- 3C-GaP, Cd at the Ga position paired with Zn at the Ga position, charge -1, spin 1/2, about Cs symmetry, nucleus: P with 2 Ga at 2.31 Å, 1 Zn at 2.36 Å and 1 Cd at 2.55 Å, with the most spin: DD-PBE0 on HSE06 geometries (remark: the isotropic part lacks core polarization) isotropic ³¹P hyperfine coupling a 46.4 MHz, axial ³¹P hyperfine coupling b (A∥ = a + 2b) 99.2 MHz